Calculations on BiFeMoP in P3m1 ([0001], [1-100] shear strain component = +1.12%) with SCAN yield a density of states at the Fermi energy of 0.671 states/eV per atom, an average Fermi velocity of 3.041 10⁵ m/s, a DOS spin polarization near E$_F$ of -53.59 % and a maximum site-projected spin moment of 1.877 μB.